| formula | system | functional | remark | result |
|---|---|---|---|---|
| gas-phase dissociative ionization e⁻ + nBuOH → CH3CH2CH2CH2O + H⁺ + 2 e⁻ | parent molecule: 1-butanol | r2SCAN-D4//ωB97X-D3(BJ) | - | reaction threshold energy from thermochemistry at 0 K 17.73 eV |
| diamond cubic silicon | (B_Si + Si_i) complex, charge 0, spin 1/2, about Cs symmetry, nucleus: Si with 1 B at 1.98 Å and 3 Si at 2.36 to 2.53 Å, part of the defect, 1.98 Å from the atom with the most spin | DFT-HSE06 | this charge is never the stable one; the isotropic part lacks core polarization | A_iso(²⁹Si) -28.9 MHz; A_dip(²⁹Si) (A∥ = A_iso + 2A_dip) -11.8 MHz |